Calculated properties

compound & case & theory & remark & result \\
\hline
otherwise H-terminated Si(110) & reaction P(SiH3)3(g) → P(SiH3)2* + SiH3* (dissociative adsorption) at two bonded surface atoms (bare Si and bare Si), surface cell area 1.25 nm² & RPBE//r²SCAN+rVV10 & r2SCAN+rVV10 missed its lab check on barriers & activation energy with respect to the adsorbed reactant 0.08 eV; relative energy of the transition state (zero = separated reactants) 0.06 eV; ΔE‡_rev 0.90 eV \\
(0001) surface of β-Si3N4 terminated by Cl (6.0 nm⁻²) and NH (6.0 nm⁻²) & etch step (*N)2(*NH)SiCl + HF(g) + HF(g) → (*N)2(*NH)SiF + HCl(g) + HF(g) (HF replacing Cl, with a second HF as the proton's relay), 1.50 nm² supercell & HSE06-D3(BJ)//r²SCAN+rVV10 & r2SCAN+rVV10 missed its lab check on barriers & reaction barrier measured from the adsorbed initial state 1.78 eV; transition state energy E_TS referenced to the free reactants 1.26 eV; reverse activation barrier with respect to the adsorbed final state 2.19 eV \\
(110) ZnF2 surface & ligand transfer F* + AlCl(CH3)2 → CH3* + AlFCl(CH3), which hands CH3 to a top Zn atom (originally bonded to 5 F), surface unit cell of 1.65 nm² & HSE06-D3(BJ)//r²SCAN+rVV10 & r2SCAN+rVV10 missed its lab check on barriers; a higher saddle may lie on the way & reaction barrier with respect to the adsorbed reactant 0.05 eV; apparent activation barrier relative to the separated reactants -1.94 eV; reverse barrier height referenced to the adsorbed products 0.00 eV; overall barrier including desorption (largest rise from any state to a later one) 2.31 eV \\
hydroxylated monoclinic ZrO2(-111) with 4.5×10¹⁴ cm⁻² bridging OH groups & reaction O-Hf(NMe2)3* + H2O → O-Hf(NMe2)2(OH)* + HNMe2 (co-reactant's ligand exchange; following O-H* + Hf(NMe2)4 → O-Hf(NMe2)3* + HNMe2; the grafted Hf is bonded to two O of the surface), surface cell area 1.33 nm² & HSE06-D3(BJ)//r²SCAN+rVV10 & r2SCAN+rVV10 missed its lab check on barriers; the barrier may be largely the molecule's release from another site & activation energy with respect to the adsorbed reactant 1.33 eV; relative energy of the transition state (zero = separated reactants) 0.15 eV; E_b,rev referenced to the adsorbed products 0.97 eV \\
OH-terminated SiO2(101) (α-cristobalite, single silanols, 4.9 OH nm⁻²) & etch step (*O)GeF3 + H2O(g) → *OH + GeF3(OH)(g) (H2O breaking the last Ge-O back bond; once the site has reacted with 2 HF; Ge in place of the reacting Si atom; the site also has a dative bond to *OH), 1.63 nm² supercell & HSE06-D3(BJ)//r²SCAN+rVV10 with a CCSD(T) cluster correction & r2SCAN+rVV10 missed its lab check on barriers & reaction barrier measured from the adsorbed initial state 1.18 eV; transition state energy E_TS referenced to the free reactants 0.46 eV; reverse activation barrier with respect to the adsorbed final state 1.09 eV; overall energy barrier (largest increase from any state to a subsequent one, including desorption) 1.18 eV \\
otherwise H-covered Si(001)-2×1 & reaction Ge2H6(g) → GeH3* + GeH3* (dissociative adsorption; GeH3 goes to the Si atom and GeH3 to the C atom) at the two atoms of one dimer (bare Si and bare C), 2.36 nm² cell & ωB97M-V//r²SCAN+rVV10 with a CCSD(T) cluster correction & r2SCAN+rVV10 missed its lab check on barriers & activation energy with respect to the adsorbed reactant 0.66 eV; relative energy of the transition state (zero = separated reactants) 0.32 eV; overall barrier height, largest energy difference between any state and a later, higher one 0.66 eV \\
non-crystalline Al2O3 with an areal fluorine density of 7.2 atoms nm⁻² & reaction SiMe3(NMe2) → SiMe3* + NMe2* (SiMe3(NMe2) = (dimethylamino)trimethylsilane), 1.11 nm² surface unit cell & r²SCAN+rVV10 & this method missed its lab check on barriers; one patch of a glass that a learned potential made; the slab has a lower form & energy barrier with respect to the adsorbed state 2.07 eV; ΔE_TS (vs. separated reactants) 0.16 eV \\
hydrogen-passivated Ge(100)-2×1 surface with one hydrogen atom on each dimer atom & etch step (*Ge)2(*GeH)GeH + HBr(g) → (*Ge)2(*GeH)GeBr + H2(g) (HBr replacing H), 1.28 nm² supercell & HSE06-D3(BJ)//r²SCAN+rVV10 with a ωB97M-V cluster correction & r2SCAN+rVV10 missed its lab check on barriers; a lower path may exist & reaction barrier measured from the adsorbed initial state 1.23 eV; transition state energy E_TS referenced to the free reactants 1.00 eV; reverse activation barrier with respect to the adsorbed final state 1.92 eV; overall energy barrier (largest increase from any state to a subsequent one, including desorption) 1.23 eV \\